compound; case; functional; remark; O K-edge XAS peak cross-section (1st of 2 peaks) [Mb]; O K-edge absorption cross section at the 2nd of 2 peaks [Mb]
a-InGaZnO4 at a low density of 4.75 g/cm³; "O atom (neighbours Ga at 1.88 Å (which has 4 O), In at 2.04 Å (4 O), In at 2.19 Å (4 O); 3.09 Å from the defect) at an O vacancy (charge +2; the missing O was bonded to 1 In, 1 Ga and 1 Zn; nearest metals In at 2.4 Å, Zn at 2.5 Å, Ga at 3.0 Å, Ga at 3.4 Å and Zn at 3.8 Å), broadening of 1 eV, energy axis shifted so the ZnO peak matches experiment"; LAK with a full core hole on r2SCAN geometries; "not checked against measurements; a learned potential made the glass; includes a lasting rearrangement of the glass"; 0.95; 0.59